| Compound | System | Functional | Remark | Ir–C distance in the transition state, breaking bond [angstrom] | Transition-state imaginary-mode wavenumber with immobile slab atoms, sign dropped [cm-1] | Bader charge on the adsorbate in the transition state (net) [e] | Zero-point energy correction to the forward activation energy [eV] |
|---|---|---|---|---|---|---|---|
| reaction Ir(MeCp)(cod)* → Ir(MeCp)* + cod* on Ir(211) precovered with 7.7 CO per nm² | 1.82 nm² cell, cod: 1,5-cyclooctadiene | rev-vdW-DF2 | a lower path may have been missed; DFT didn't follow the whole path | 2.75 | 52 | 0.25 | -0.07 |